Computed values

* bixbyite In2O3 [Ia-3], vacancy of In next to a vacancy of O, charge 0, spin 1/2, on the In site with 6 O at a mean 2.19 Å, about C1 symmetry, nucleus: In with 6 O at 2.13 to 2.25 Å, 2.25 Å from the atom with the most spin: r2SCAN on HSE06 geometries (remark: this charge is never the stable one; the sign means little, as η is near 1) quadrupole coupling eQVzz/h of ¹¹⁵In 156 MHz